| compound | case | theory | remark | forward activation energy [eV] | E_a,rev [eV] | energy difference between final and initial states, E_f − E_i [eV] |
|---|---|---|---|---|---|---|
| oxygen vacancy near the a-Hf₀.₅Zr₀.₅O₂/a-SiO₂ interface | 1.9 Å into the amorphous SiO2 from interface 1, total charge 0, reaction: Si-Si + H2 → Si-H + H-Si | HSE06 | one path at one site in one model; may include a change elsewhere in the stack; not checked against measurements | 2.76 | 2.19 | 0.57 |